Formula & Symmetry & Method & Remark & Result \\
\hline
tetragonal ordered Mg$_{0.2}$Cd$_{0.8}$S & I-4m2, no. 119 & DFT-LDA & - & heat of formation -0.8 eV/atom \\
tetragonal TaFeIr$_{2}$ & I-4m2, no. 119 & HSE12s & not the ground state & magnetic moment 0.9 Bohr magnetons per atom \\
hexagonal lanthanum lutetium oxide & P-6m2, no. 187 & PET-MAD-S 1.6 (machine-learned potential) & - & softest optical mode frequency at q = 0 (negative if unstable) 86.50 cm⁻¹; orientation-averaged phonon thermal conductivity at room temperature 11.04 W/(m·K); in-plane (⊥ c) lattice thermal conductivity at room temperature 9.095 W/(m·K); lattice thermal conductivity κ$_{L}$ along c at room temperature 14.95 W/(m·K); Tr(κ$_{L}$)/3 at room temperature with zero isotopic mass variance 11.05 W/(m·K) \\
monoclinic MgAs$_{2}$O$_{6}$ & C2/m, no. 12 & DFT (r2SCAN) & without LO-TO splitting & highest phonon wavenumber at q = 0 (without LO–TO splitting) 969 cm⁻¹ \\
tetragonal Ti$_{4}$C$_{3}$N & P4/mmm, no. 123 & DFT (r2SCAN) & - & calculated density 5.035 g/cc; mean NN distance 2.141 Å; lattice parameter a 3.043 Å; c-axis lattice parameter 8.603 Å; average distance from the Ti site to its 6 nearest neighbors 2.151 Å \\
tetragonal In$_{2}$PtAg & P4/mmm, no. 123 & DFT (PBEsol) & - & bulk modulus B$_{0}$ 118 GPa \\
tetragonal W$_{2}$Ti$_{2}$Ge$_{3}$Si$_{5}$ & P4mm, no. 99 & SevenNet-l3i5 (machine-learned potential) & - & cell volume per atom 14 A^3/atom \\
tetragonal Ta$_{2}$VC$_{2}$Si & I4mm, no. 107 & MACE-MPA-0 (machine-learned potential) & - & C$_{44}$ 59.74 GPa; ν (Hill average) 0.324; polycrystalline longitudinal sound velocity 5.772 km s⁻¹; transverse wave speed c$_{T}$ in a polycrystalline solid 2.948 km s⁻¹; Debye temperature from elastic constants 418.1 K \\
MgZnS2 & Pmc21 & PBEsol+D3(BJ) & - & calculated smallest direct gap 2.591 eV \\
monoclinic SrCaHf$_{3}$O$_{8}$ & Cm, no. 8 & DFT (PBEsol) & - & ε$_{s}$ 15 \\
Ni2CuAl & Fm-3m & MACE-MPA-0 (machine-learned potential) & - & Voigt–Reuss–Hill shear modulus 47.09 GPa; Hill-averaged Young's modulus 128.6 GPa; total energy with respect to the P4/mmm structure 14.72 meV atom⁻¹; ν (Hill average) 0.366 \\
monoclinic MnCuP$_{4}$ & P2/m, no. 10 & SevenNet-l3i5 (machine-learned potential) & - & softest optical mode frequency at q = 0 (negative if unstable) 100.1 cm⁻¹ \\